Computed values

lone rhodium adatom on Rh(100) | RPBE (remark: the same calculation in r2SCAN+rVV10 missed its lab check on barriers) | lowest hopping diffusion barrier: 0.859 eV | activation barrier for atomic exchange between the adatom and the surface layer: 1.084 eV
isolated Cu adatom on Ru(0001) covered with 0.25 ML of C | RPBE (remark: not checked against measurements; the added element's arrangement is assumed) | lowest hopping diffusion barrier: 0.207 eV
single Ru adatom on W(110) with Al in a quarter of its top layer | RPBE (remark: not checked against measurements; the added element's arrangement is assumed) | lowest hopping diffusion barrier: 1.130 eV
a single Mo adatom on Ta(110) with Cr in a quarter of its top layer | r²SCAN+rVV10 (remark: not checked against measurements; the added element's arrangement is assumed) | lowest hopping diffusion barrier: 1.423 eV | activation barrier for atomic exchange between the adatom and the surface layer: 1.153 eV
a single Mo adatom on Cu(110) under 1.5% of biaxial tension | r²SCAN+rVV10 (remark: not checked against measurements; the adatom is metastable, as it's lower once it enters or rearranges the surface) | lowest hopping diffusion barrier: 0.150 eV | adatom migration barrier for hopping in the second most favourable direction: 1.282 eV | activation barrier for atomic exchange between the adatom and the surface layer: 0.250 eV
single Mo adatom on Co(0001) with Sb in a quarter of its top layer | RPBE (remark: not checked against measurements; the adatom is metastable, as it's lower once it enters or rearranges the surface; the added element's arrangement is assumed) | lowest hopping diffusion barrier: 0.498 eV | activation barrier for atomic exchange between the adatom and the surface layer: 0.484 eV
a single W adatom on one layer of pseudomorphic Ag on Mo(110) | r²SCAN+rVV10 (remark: not checked against measurements; the clean slab's structure differs between functionals; the added element's arrangement is assumed) | lowest hopping diffusion barrier: 0.290 eV | activation barrier for atomic exchange between the adatom and the surface layer: 0.759 eV
Cu monomer on Ir(100) | RPBE (remark: the same calculation in r2SCAN+rVV10 missed its lab check on barriers) | lowest hopping diffusion barrier: 0.587 eV